Simulation summary

Calculations on vacancy-assisted diffusion of substitutional C on N sites in cubic boron nitride (F4̄3m, cubic) (path: the lowest for long-range travel, charge 0) with HSE06 (remark: not checked against measurements) yield a lowest eigenvalue of the saddle-point elastic dipole tensor relative to the orientation-averaged ground state (positive for lattice expansion) of -11.5 eV, a ΔP_2 (ΔP_1 ≤ ΔP_2 ≤ ΔP_3), principal values of the saddle-point elastic dipole minus the orientation-averaged ground-state dipole, positive = expansive of 7.0 eV and a maximum eigenvalue of the elastic dipole difference P_saddle − ⟨P_gs⟩, with ⟨ ⟩ the average over orientations (positive = expansive) of 35.4 eV.
With HSE06, we obtain for Clᵢ diffusion in gallium monoarsenide (path: the lowest for long-range travel, charge -1) (remark: the same calculation in r2SCAN missed its lab check) a lowest eigenvalue of the saddle-point elastic dipole tensor relative to the orientation-averaged ground state (positive for lattice expansion) of -4.7 eV, a ΔP_2 (ΔP_1 ≤ ΔP_2 ≤ ΔP_3), principal values of the saddle-point elastic dipole minus the orientation-averaged ground-state dipole, positive = expansive of -1.1 eV and a maximum eigenvalue of the elastic dipole difference P_saddle − ⟨P_gs⟩, with ⟨ ⟩ the average over orientations (positive = expansive) of 9.6 eV.
With r2SCAN, we obtain for vacancy-assisted diffusion of substitutional Ta on Nb sites in columbium (path: the lowest for long-range travel) (remark: an unconfirmed saddle; the same calculation in PBEsol missed its lab check) a lowest eigenvalue of the saddle-point elastic dipole tensor relative to the orientation-averaged ground state (positive for lattice expansion) of -7.6 eV, a ΔP_2 (ΔP_1 ≤ ΔP_2 ≤ ΔP_3), principal values of the saddle-point elastic dipole minus the orientation-averaged ground-state dipole, positive = expansive of 2.9 eV and a maximum eigenvalue of the elastic dipole difference P_saddle − ⟨P_gs⟩, with ⟨ ⟩ the average over orientations (positive = expansive) of 2.9 eV.
Calculations on Heᵢ diffusion in sinoite (disilicon dinitride oxide) (path: the lowest for long-range travel along one line, charge 0) with HSE06 (remark: not checked against measurements) yield a lowest eigenvalue of the saddle-point elastic dipole tensor relative to the orientation-averaged ground state (positive for lattice expansion) of -0.6 eV, a ΔP_2 (ΔP_1 ≤ ΔP_2 ≤ ΔP_3), principal values of the saddle-point elastic dipole minus the orientation-averaged ground-state dipole, positive = expansive of 0.1 eV and a maximum eigenvalue of the elastic dipole difference P_saddle − ⟨P_gs⟩, with ⟨ ⟩ the average over orientations (positive = expansive) of 3.0 eV.
With r2SCAN, we obtain for C migration by the interstitial mechanism in HfSiO4 (I41/amd) (path: the lowest for long-range travel along one line, charge +4) (remark: a rival form or path lies close; not checked against measurements) a lowest eigenvalue of the saddle-point elastic dipole tensor relative to the orientation-averaged ground state (positive for lattice expansion) of -12.3 eV, a ΔP_2 (ΔP_1 ≤ ΔP_2 ≤ ΔP_3), principal values of the saddle-point elastic dipole minus the orientation-averaged ground-state dipole, positive = expansive of 5.3 eV and a maximum eigenvalue of the elastic dipole difference P_saddle − ⟨P_gs⟩, with ⟨ ⟩ the average over orientations (positive = expansive) of 10.6 eV.
Calculations on vacancy-assisted diffusion of substitutional Mg on Ag sites in metallic silver (path: the lowest for long-range travel) with r2SCAN (remark: the same calculation in PBEsol missed its lab check) yield a lowest eigenvalue of the saddle-point elastic dipole tensor relative to the orientation-averaged ground state (positive for lattice expansion) of 0.0 eV, a ΔP_2 (ΔP_1 ≤ ΔP_2 ≤ ΔP_3), principal values of the saddle-point elastic dipole minus the orientation-averaged ground-state dipole, positive = expansive of 0.7 eV and a maximum eigenvalue of the elastic dipole difference P_saddle − ⟨P_gs⟩, with ⟨ ⟩ the average over orientations (positive = expansive) of 5.6 eV.
With r2SCAN, we obtain for Hf migration by the vacancy mechanism in zinc-blende InP (F-43m) (path: the lowest for long-range travel, on In's site, paired with a vacancy of In, charge -2) (remark: this method missed its lab check) a lowest eigenvalue of the saddle-point elastic dipole tensor relative to the orientation-averaged ground state (positive for lattice expansion) of -3.0 eV, a ΔP_2 (ΔP_1 ≤ ΔP_2 ≤ ΔP_3), principal values of the saddle-point elastic dipole minus the orientation-averaged ground-state dipole, positive = expansive of 0.6 eV and a maximum eigenvalue of the elastic dipole difference P_saddle − ⟨P_gs⟩, with ⟨ ⟩ the average over orientations (positive = expansive) of 4.3 eV.
Calculations on Crᵢ diffusion in magnesium monoxide (path: the lowest for long-range travel, charge +1) with PBEsol (remark: the supercell may bias an open shell's anisotropy; not checked against measurements) yield a lowest eigenvalue of the saddle-point elastic dipole tensor relative to the orientation-averaged ground state (positive for lattice expansion) of -15.9 eV, a ΔP_2 (ΔP_1 ≤ ΔP_2 ≤ ΔP_3), principal values of the saddle-point elastic dipole minus the orientation-averaged ground-state dipole, positive = expansive of 5.5 eV and a maximum eigenvalue of the elastic dipole difference P_saddle − ⟨P_gs⟩, with ⟨ ⟩ the average over orientations (positive = expansive) of 12.3 eV.
With PBEsol, we obtain for Liᵢ diffusion in rhombohedral lanthanum aluminum oxide (path: the lowest for long-range travel, charge +1) (remark: rough, as the host's stress is far from linear; depends on the cell's size; not checked against measurements) a lowest eigenvalue of the saddle-point elastic dipole tensor relative to the orientation-averaged ground state (positive for lattice expansion) of -8.1 eV, a ΔP_2 (ΔP_1 ≤ ΔP_2 ≤ ΔP_3), principal values of the saddle-point elastic dipole minus the orientation-averaged ground-state dipole, positive = expansive of -4.7 eV and a maximum eigenvalue of the elastic dipole difference P_saddle − ⟨P_gs⟩, with ⟨ ⟩ the average over orientations (positive = expansive) of 20.4 eV.
Calculations on Heᵢ diffusion in cubic scandium(III) oxide (Ia3̄, cubic) (path: the lowest for long-range travel, charge 0) with HSE06 (remark: not checked against measurements) yield a lowest eigenvalue of the saddle-point elastic dipole tensor relative to the orientation-averaged ground state (positive for lattice expansion) of -0.4 eV, a ΔP_2 (ΔP_1 ≤ ΔP_2 ≤ ΔP_3), principal values of the saddle-point elastic dipole minus the orientation-averaged ground-state dipole, positive = expansive of 2.2 eV and a maximum eigenvalue of the elastic dipole difference P_saddle − ⟨P_gs⟩, with ⟨ ⟩ the average over orientations (positive = expansive) of 6.1 eV.
Calculations on Caᵢ diffusion in cuprite dicopper oxide (path: the lowest for long-range travel, charge +2) with r2SCAN (remark: a rival form or path lies close; not checked against measurements) yield a lowest eigenvalue of the saddle-point elastic dipole tensor relative to the orientation-averaged ground state (positive for lattice expansion) of -11.3 eV, a ΔP_2 (ΔP_1 ≤ ΔP_2 ≤ ΔP_3), principal values of the saddle-point elastic dipole minus the orientation-averaged ground-state dipole, positive = expansive of -10.2 eV and a maximum eigenvalue of the elastic dipole difference P_saddle − ⟨P_gs⟩, with ⟨ ⟩ the average over orientations (positive = expansive) of -4.0 eV.
With r2SCAN, we obtain for vacancy-assisted diffusion of substitutional Cu on Ta sites in rock-salt tantalum(IV) carbide (Fm3̄m, cubic) (path: the lowest for long-range travel) (remark: a rival form or path lies close; not checked against measurements) a lowest eigenvalue of the saddle-point elastic dipole tensor relative to the orientation-averaged ground state (positive for lattice expansion) of 5.1 eV, a ΔP_2 (ΔP_1 ≤ ΔP_2 ≤ ΔP_3), principal values of the saddle-point elastic dipole minus the orientation-averaged ground-state dipole, positive = expansive of 12.8 eV and a maximum eigenvalue of the elastic dipole difference P_saddle − ⟨P_gs⟩, with ⟨ ⟩ the average over orientations (positive = expansive) of 27.5 eV.